Computed values

| compound | space group | case | theory | remark | result |
|---|---|---|---|---|---|
| an extra Ta atom in hydrogenated amorphous silicon carbonitride (SiCN:H) with 39% H | - | charge 0, mean over cells' lowest sites | r2SCAN | this method missed its lab check; the glass is a bond-switching model | nearest-neighbor distance of Ta 1.88 Å |
| CCHCHCHCHC(ads) → CCHCHCHCC(ads) + H(ads) on Ir(111) at a N precoverage of 3.9 nm⁻² | - | 1.03 nm² cell | harmonic transition-state theory on optB88-vdW//rev-vdW-DF2 | the same calculation in rev-vdW-DF2 missed its lab check on clean surfaces' barriers | log10(k_rev/s⁻¹) at 300 °C, per site at unit coverages 3.1 |
| w-aluminum nitride | - | Mn substitutional on Al (Mn_{Al}), charge -1, spin 5/2, about C3v symmetry, nucleus: Al with 4 N at 1.85 to 1.90 Å, 3.09 Å from the atom with the most spin, mean of 3 alike | HSE06 | - | e²qQ/h of ²⁷Al -2.68 MHz; nuclear quadrupole coupling asymmetry η 0.21; spin-up minus spin-down electron count in the atom's Voronoi cell 0.006 electrons; local s-channel spin population (PAW-sphere projection) 0.001 electrons; p-orbital spin population in the atom's PAW sphere 0.001 electrons; d contribution to the site's PAW-sphere spin magnetisation 0.002 electrons |
| single Al adatom at an A-type step on Al(111) with Ti in every other edge site | - | - | r2SCAN+rVV10 | probably depends on the cell's size; the slab's magnetism may be an artefact; the added element's arrangement is assumed | energy at the lower step edge relative to the terrace -1.042 eV |
| Ni₂Al₃ | P3̄m1 | vacancy-assisted Pd migration, on Ni's site, paired with a vacancy of Ni | r2SCAN | not checked against measurements | binding energy of the solute–vacancy pair (positive values mean binding) 0.04 eV |
| CH₄ on GaAs(100)(2×2) terminated by As dimers carrying one H per dimer | - | coverage 0.78 per nm², intact | r2SCAN+rVV10 | - | deformation energy of the substrate 0.00 eV; adsorbate contribution to the deformation energy 0.00 eV; adsorbate-surface interaction energy E_int at the adsorbed geometry -0.16 eV; nonlocal dispersion contribution to the adsorption energy -0.12 eV; ΔZPVE upon adsorption 0.02 eV; highest adsorbate harmonic frequency 3145 cm⁻¹ |
| Si(100)-(2×1), with one Br on each dimer atom | - | Cl atom (in CH3AlCl; bonded to Al) of reacted AlMe2Cl (split into CH3AlBrCl (with Br from the slab, with no bond to the surface) and CH3 (on Si)), coverage 0.85 per nm² | HSE06 ΔSCF on r2SCAN+rVV10 geometries | its lab check passed, but had no case like this; other products may be lower | Cl 2p3/2 binding energy (referenced to the vacuum level of the adsorbate-free surface, calibrated to one measured line) 204.00 eV |
| reaction MoH2Cp2(g) + 3 SiH3Cl(g) → MoSi2(s) + cyclo[CH(SiCl3)CHCHCHCH](g) + CpH(g) + 5 H2(g) | - | - | rev-vdW-DF2 | this method missed its lab check, putting depositions too far uphill | electronic contribution to the reaction energy -1.90 eV; ΔG at 200 °C with each gas at 1 bar -3.52 eV; ΔG at 300 °C with each gas at 1 bar -3.83 eV; ΔG at 400 °C with each gas at 1 bar -4.15 eV |
| 4H-SiC | P63mc | As on Si's site next to Sc on Si's site, 4H polytype, charge 0, on the Si site with 4 C at 1.89 to 1.90 Å and the Si site with 4 C at 1.88 to 1.89 Å, atom: As with 4 C at 1.88 to 1.94 Å, part of the defect | HSE06 ΔSCF on r2SCAN geometries | such values missed their lab check | As 3d binding energy minus that of arsenic substituting for silicon in charge state +1 -0.45 eV |
| SiO₂(101) (α-cristobalite, 4.9 single silanols/nm²) | - | band of the O-H stretch of hydrogen-bonded OH bonded to Si (mixed with the O-H stretch of weakly hydrogen-bonded OH bonded to Hf and Si; one mode per cell) at the reacting site after the step O-HfCl3* + Me2NNH2 → O-HfCl2(NHNMe2)* + HCl (earlier: HfCl4 binds at O-H and loses Cl as HCl), 1.6 nm² cell | r2SCAN+rVV10 | not checked against measurements; the product may have lower forms | IR intensity per cell with the field normal to the surface 95 km/mol |
| amorphous InGaZnO4 with 6.9 OH per nm² | - | O atom (in C6H19N3OTa; bonded to H and Ta) of the adsorbed product of the step O-Ta(NMe2)4* + H2O → O-Ta(NMe2)3(OH)* + HNMe2 (earlier: Ta(NMe2)5 binds at O-H and loses NMe2 as HNMe2), coverage 0.86 per nm² | PBEsol ΔSCF on r2SCAN+rVV10 geometries | not checked against measurements; one small patch, and a learned potential made the glass; the surface is metastable, as it has a lower form; the product may have lower forms | O 1s binding energy shift relative to O bonded to 2 H in gas-phase H₂O -3.65 eV |
| borophosphosilicate glass with three B and two P to 14 Si (modelled as Si28B6P4O75) | - | reaction B-O + HBr → B-Br + H-O of one molecule with one B-O bond, at one 1.35 Å bond picked for a low product, with the attacked B bonded to 3 O, and the leaving O to 1 B and 1 Si at an angle of 134° to the bond | rev-vdW-DF2 on r2SCAN+rVV10 geometries | barely checked against measurements; the glass is a bond-switching model; probably about 0.2 eV too low, to judge by coupled cluster on molecules; the attacked bond doesn't fully break | saddle-point energy (isolated molecule + pristine glass taken as zero) 0.95 eV; reaction barrier measured from the molecule's most stable state beside the bond 0.67 eV |